Simulation summary

formula & case & theory & remark & result \\
\hline
free-standing (011) slab of polar orthorhombic (Pca21) Hf$_{0.5}$Zr$_{0.5}$O$_{2}$ with 4 cation layers & polar axis c, Hf and Zr in alternate planes, with 1 × (OH⁻ added on the positive face and H⁺ added on the negative face) per 37 Å² cell & r2SCAN+rVV10 & not checked against measurements & average bond distance in metal layer 1 counting from the positively polarised surface 2.083 angstrom; average bond distance in metal layer 2 counting from the positively polarised surface 2.131 angstrom; average bond distance in metal layer 3 counting from the positively polarised surface 2.143 angstrom; average bond distance in metal layer 4 counting from the positively polarised surface 2.082 angstrom \\
free-standing (100) slab of polar orthorhombic (Pca21) HfO$_{2}$ with 6 cation layers & polar axis c, with 2 NH3 taken up on each face per 25 Å² cell & r2SCAN+rVV10 & not checked against measurements; it may have no barrier to the lower form; only metastable & bond length averaged over cation layer 1 as counted from each of the two surfaces 2.132 angstrom; bond length averaged over cation layer 2 as counted from each of the two surfaces 2.128 angstrom; bond length averaged over cation layer 3 as counted from each of the two surfaces 2.130 angstrom \\
free-standing (011) slab of polar orthorhombic (Pca21) ZrO$_{2}$ with 8 cation layers & polar axis c, with 1 HF taken up on each face per 38 Å² cell & r2SCAN+rVV10 & not checked against measurements; it may have no barrier to the lower form; only metastable & average bond distance in metal layer 1 counting from the positively polarised surface 2.088 angstrom; average bond distance in metal layer 2 counting from the positively polarised surface 2.156 angstrom; average bond distance in metal layer 3 counting from the positively polarised surface 2.127 angstrom; average bond distance in metal layer 4 counting from the positively polarised surface 2.133 angstrom; average bond distance in metal layer 5 counting from the positively polarised surface 2.127 angstrom; average bond distance in metal layer 6 counting from the positively polarised surface 2.134 angstrom \\